When Pd on the Al site ($\mathrm{Pd_{Al}}$) in cubic AlAs is calculated with hybrid DFT (HSE06), the highest stable charge q is 1 e and the minimum stable charge state is -2 e.

When the Sc vacancy on Al/Sc-terminated L12 Al3Sc(100) (ideal cut, lowest-energy termination) is calculated with DFT (r2SCAN) (remark: not checked against measurements; uses lower magnetic states in which it wasn't relaxed), the Vineyard pre-exponential factor is 1200 THz and the magnitude of the imaginary frequency at the transition state is 2.9 THz.

We ran scalar-relativistic r2SCAN on an isolated system of one neutral titanium atom and one neutral technetium atom (lowest state found, referenced to the free atoms) (remark: not checked against measurements; r2SCAN's free Ti atom has a configuration that isn't the lowest in CCSD(T); r2SCAN's free Tc atom has a configuration that isn't the lowest in CCSD(T)) and found that its interaction potential at an internuclear distance of 0.9 Å is 168.2 eV, its interaction potential at an internuclear distance of 1 Å is 97.08 eV, its interaction potential at an internuclear distance of 1.1 Å is 55.48 eV, its interaction potential at an internuclear distance of 1.2 Å is 30.28 eV, its interaction potential at an internuclear distance of 1.3 Å is 14.87 eV and its interaction potential at an internuclear distance of 1.4 Å is 5.673 eV.

We ran DFT (PBEsol) on wurtzite GaN alloyed with Zn and Zr at 25% and 25% of the cation sites, respectively (stress-free, single Ga$_{24}$Zn$_{12}$Zr$_{12}$N$_{48}$ special quasirandom structure, collective polarization reversal through the hexagonal-BN-like intermediate) (remark: not checked against measurements) and found that its activation barrier for ferroelectric switching is 175.3 meV per formula unit, its reaction energy of polarization switching, E$_{final}$ − E$_{initial}$, without dopant rearrangement is -2.5 meV per formula unit and its P$_s$ along c (ΔP/2) is 111.7 μC/cm².

When an In atom (bonded to 5 O; 2.09 Å from the defect) at an O vacancy (charge +2; the missing O was bonded to 3 In and 1 Zn; nearest metals In at 2.1 Å, In at 2.2 Å, Zn at 2.4 Å, In at 2.8 Å and Zn at 3.5 Å) in a-In–Ga–Zn–O with cation ratio In:Ga:Zn = 1:1:2 is calculated with DFT (r2SCAN) (remark: such values missed their lab check, which had only other elements; a learned potential made the glass; includes a lasting rearrangement of the glass), the ¹¹⁵In NQCC (C_Q) is 242 MHz and the asymmetry η$_Q$ of the quadrupole coupling tensor is 0.82.

When one impact of a neutral 5 eV H atom on Si(100)-(2×1) with Br-saturated dimers (1 Br on each dimer Si) (incident along the normal, aimed at a point 0.1 Å from the highest Si atom, on a line that passes 0.77 Å from Br 2.1 Å above the top and 0.10 Å from Si at the top, slab at 0 K, depths below the host's highest atom, negative above it) is calculated with r2SCAN molecular dynamics (remark: one trajectory, not a mean), the projectile depth after 143.3 fs is 1.27 Å.

We ran r2SCAN ΔSCF on F on O's site in monoclinic ZrO2 (space group P21/c) (charge +1, on the O site with 3 Zr at 2.05 to 2.16 Å, atom: O with 4 Zr at 2.12 to 2.30 Å, 4.3 Å from the defect) (remark: such values missed their lab check) and found that its O 1s binding energy shift with respect to the corresponding site in the pristine bulk is 0.40 eV, its O 1s core-level shift with respect to the site-averaged pristine bulk value is 0.63 eV, its initial-state O 1s binding-energy shift with respect to the corresponding site in the pristine crystal is 0.37 eV and its final-state contribution to the O 1s core-level shift relative to the same site in the perfect crystal is 0.03 eV.

We ran DFT (r2SCAN) on tetragonal-phase HfO$_2$ with space group P42/nmc (epitaxial constraint: polar phase (101), biaxial strain -1%, orientation chosen by lowest energy for this phase) (remark: the same calculation in r2SCAN+rVV10 missed its lab check; functionals disagree widely) and found that its average low-frequency dielectric constant at constant strain is 78.0, its static permittivity normal to the film at fixed strain, with its fourfold axis at about 45° to the film's normal is 73.8, its smallest eigenvalue of the static ε$_r$ tensor at zero strain change is 16.5, its intermediate principal static dielectric constant (strain-clamped) is 95.9 and its ε$_{max}$^S (static, largest principal value) is 121.6.

We ran PBEsol on rescaled r2SCAN geometries on a free-standing 1.75 nm thick (11-20) film of WC (space group P-6m2) (12 atomic layers) (remark: this method missed its lab check on elements' work functions) and found that its work function is 4.71 eV.

We ran PBEsol (partly with r2SCAN force constants) + T-matrix and Boltzmann transport on H on the O site ($\mathrm{H_{O}}$) in alpha-Al$_2$O$_3$ (1×10²⁰ cm⁻³ defects in the -1 charge state, H displaced on relaxation into an interstitial–vacancy-like pair, without phonon–carrier scattering) (remark: the same calculation in r2SCAN missed its lab check on dopants that give free carriers; the defect's scattering is probably a little low) and found that its avg. phonon-defect relaxation rate 1/τ$_{def}$ (f = 2 THz) is 1.6 ns⁻¹, its avg. phonon-defect relaxation rate 1/τ$_{def}$ (f = 3 THz) is 14 ns⁻¹, its avg. phonon-defect relaxation rate 1/τ$_{def}$ (f = 4 THz) is 130 ns⁻¹, its avg. phonon-defect relaxation rate 1/τ$_{def}$ (f = 6 THz) is 150 ns⁻¹, its avg. phonon-defect relaxation rate 1/τ$_{def}$ (f = 8 THz) is 150 ns⁻¹ and its avg. phonon-defect relaxation rate 1/τ$_{def}$ (f = 12 THz) is 160 ns⁻¹.

When the gas-phase dissociative electron attachment e⁻ + GeCl3(Me-amd) → GeCl3⁻ + Me-amd (Me-amd: N,N'-dimethylacetamidinato) is calculated with r2SCAN-D4//ωB97X-D3(BJ) (remark: not checked against measurements), the minimum energy thermochemically required for the reaction at 0 K is -0.66 eV.

We ran rev-vdW-DF2 on the reaction cyclo[CH2CH2CH2CH2CH2]* → cyclo[CH2CH2CH2CH2CH]* + H* on Si-terminated ZrSi2(021) (axes c < a < b) (remark: this method missed its lab check; the barrier may be too low, as DFT didn't follow the whole path) and found that its forward barrier E$_a$,fwd, referenced to the adsorbed reactant is 1.16 eV and its E$_a$,app (from the gas-phase reactant) is 0.75 eV.

When a Si dangling bond (backed by three Si, a centre of the Pb family) near the interface of Si$_2$N$_2$O layer on Si(001) (0.8 Å into the Si from interface 1, total charge 0, reaction: Si• + HF → Si-F + H) is calculated with HISS + transition-state theory with a kT/h prefactor (remark: one path at one site in one model; the released atom ends up bonded, not free; an end point may not be fully relaxed; not checked against measurements), the log10(k$_{rev}$/s⁻¹) with zero-point energy correction at 125 °C is -12.7 and the log10(k$_{rev}$/s⁻¹) with zero-point energy correction at 400 °C is -2.0.

When an O atom (in C8H10O2Ru; bonded to C, and to 2 Mo of the surface) of reacted tricarbonyl(2,3-dimethylbutadiene)ruthenium (split into C8H10O2Ru (on Mo and O) and CO (on Mo)) on O-covered Mo(110) (0.50 ML, threefold sites, 2×1) (adsorbed at a surface density of 0.89 × 10¹⁴ per cm²) is calculated with r2SCAN ΔSCF on r2SCAN+rVV10 geometries (remark: not checked against measurements; other products may be lower), the ΔE$_B$(O 1s) with Φ of the adsorbate-free surface added, referenced to the O site bonded to C in gaseous Ru(2,3-dimethylbutadiene)(CO)$_3$ is -2.41 eV, the initial-state part of the O 1s shift (relative to O bonded to C in gaseous Ru(dmbd)(CO)3, after adding the adsorbate-free surface's work function) is 0.63 eV and the final-state (screening) part of the O 1s shift (relative to O bonded to C in gaseous Ru(dmbd)(CO)3, after adding the adsorbate-free surface's work function) is -3.04 eV.

When the reaction SiH2Cl* → SiH2* + Cl* (decomposition of an adsorbed fragment; the group's Cl moves to a surface Ge atom that is three or more bonds from its site, and its Si atom bonds to a surface Ge atom that is two bonds from its site) at the two atoms of one dimer (Ge-SiH2Cl and Ge-Cl) on Ge-terminated Si(001)-(2×1), clean apart from the reaction site, with Ge as the top atomic layer (cell cross-section 2.36 nm² parallel to the surface) is calculated with RPBE//r2SCAN+rVV10 (remark: r2SCAN+rVV10 missed its lab check on barriers; a state with two lone dangling bonds may have a lower, spin-polarized form), the energy barrier is 1.06 eV and the activation energy of the reverse reaction is 0.37 eV.

When As-doped 4H-SiC (P6₃mc, 1.0×10²¹ cm⁻³, 2.08% of C sites substituted) (r2SCAN cell dimensions of the dopant-free crystal, periodic neutral dopants, h site 4-fold coordinated by Si, local point group 3m, spin-orbit effects excluded) is calculated with LAK on r2SCAN geometries (remark: the same calculation in HSE06 missed its lab check; another form is close in energy, and other methods may prefer it), the optical mass for the same number of electrons added to the frozen bands of the undoped host is 0.443 m0 and the bare plasma energy for the same number of electrons in the rigid bands of the undoped host is 1.77 eV.

When the Cu vacancy on Al-terminated C2/m CuAl(11-1) (lowest-energy surface rearrangement found without enlarging the surface cell, lattice angle β = 125°) is calculated with r2SCAN + transition-state theory with r2SCAN vibrations (remark: this method missed its lab check on pure metals' adatoms; a lower path may exist; another, rearranged cut of this plane is lower; this form of the face wouldn't be stable in equilibrium), the log10 of the [1$\bar{1}$0]-direction defect diffusion coefficient in cm²/s at 300 °C is -14.8.

When gaseous CF2Br (name: bromodifluoromethyl radical) is calculated with ωB97M-V without VV10//ωB97X-D3(BJ), the molecular dipole moment is 0.50 D.

When adsorbed AlI on Al/Ni-terminated NiAl(110) is calculated with rev-vdW-DF2 (remark: this method missed its lab check on binding energies), the adsorption Gibbs free energy ΔG$_{ads}$(T, p) at T = 200 °C and p = 10 Pa, harmonic approximation is -1.18 eV, the adsorption Gibbs free energy ΔG$_{ads}$(T, p) at T = 300 °C and p = 10 Pa, harmonic approximation is -0.93 eV and the adsorption Gibbs free energy ΔG$_{ads}$(T, p) at T = 400 °C and p = 10 Pa, harmonic approximation is -0.69 eV.

When the etch step *PH + HF(g) → F (on 2 In) + *PH-H (HF splitting its H-F bond) on InP(100)-(2×2), ending in P dimers with one H each (1.39 nm² cell) is calculated with rev-vdW-DF2//r2SCAN+rVV10 (remark: not checked against measurements), the barrier height measured from the adsorbed state is 0.58 eV, the transition state energy with respect to the separated reactants is 0.25 eV and the activation energy of the reverse reaction is 0.77 eV.

We ran transition-state theory on r2SCAN+rVV10 on the reaction O-[C3H9Si]* + Hf(OtBu)4 → O-Hf(OtBu)3* + [C3H9Si]OtBu (Hf(OtBu)4 = tetrakis(tert-butoxo)hafnium) at a full inhibitor layer of (dimethylamino)trimethylsilane (bound by SiMe3(NMe2) + H* → SiC3H9* + C2H7N; 2.8 per nm²), less one molecule per cell, on amorphous SiO2 with 4.1 OH per nm² (1.45 nm² cell, gas at 10 Pa) (remark: not checked against measurements; one patch of a glass that a learned potential made; the slab has a lower form; with estimated vibrations) and found that its log10 of the net rate per site in s⁻¹ at 150 °C, ignoring competing reactions is -30.9, its log10 of the net rate per site in s⁻¹ at 250 °C, ignoring competing reactions is -26.2 and its log10 of the net rate per site in s⁻¹ at 350 °C, ignoring competing reactions is -23.0.

We ran RPBE on N at the coincidence interface of Cu(111) with bcc Ta(110) (one solute atom per 0.78 nm², matched at 14:10 surface cells, rotated by 10.2°, Ta strained by 3.1% and -2.7%) (remark: the same calculation in r2SCAN missed its lab check; an idealized interface, with no sites tried inside the Ta; the conductor would break within itself first) and found that its Rice-Wang change in work of separation per solute atom, solute on the Cu fracture surface (negative if embrittling) is 3.69 eV.

When Fe on the Al site ($\mathrm{Fe_{Al}}$) in monoclinic InAl$_7$N$_8$ (space group No. 8) (atomically ordered alloy, substitution at the 2a Wyckoff site, 4 neighbouring N atoms, average site–N distance 1.91 Å) is calculated with DFT (r2SCAN), the Bader charge of the Fe atom in charge state +2 is 1.56 e, the Bader charge of the Fe atom in charge state +1 is 1.54 e, the Bader charge of the Fe atom in charge state 0 is 1.52 e and the Bader charge of the Fe atom in charge state -1 is 1.17 e.

We ran DFT (PBEsol) on antipolar orthorhombic (Pbca) HfO2 with Ni on 6.25% of the cation sites and compensating vacancies on 3.12% of the O sites (stress-free, one quasi-random Hf30Ni2O62 cell) (remark: not checked against measurements) and found that its energy above the polar orthorhombic phase (Pca2_1) is -8.0 meV per formula unit.